Simulation summary

AM05 gives InTe [Fm-3m] (+2.4% uniaxial strain along [111]) a near-Fermi-level density of states (DOS, window half-width ≈ 0.2 eV) of 0.480 states/eV per atom, a mean Fermi velocity ⟨vF⟩ of 9.611 10⁵ m/s, an elastic strain energy of 2.606 meV atom⁻¹ and a uniaxial stress σ (positive in tension) of 1.028 GPa.

DFT (LDA) predicts that trigonal Zr₃S₂Se₂Te₂ [P3̄m1] (under biaxial strain of +2% in the (0001) plane) has a near-Fermi-level density of states (DOS, window half-width ≈ 0.2 eV) of 0.175 states/eV per atom.